* CuGaO₂ (copper gallium oxide) (No. 194), at the lattice parameters of CuInO₂: PET-MAD-S 1.6 (machine-learned potential) lowest zone-center optical phonon frequency (negative if imaginary) 50.36 cm^-1
* B2 ruthenium aluminide, +2.4% uniaxial deformation along [001], cell otherwise fixed: DFT-PBE lowest zone-center optical phonon frequency (negative if imaginary) 292.9 cm^-1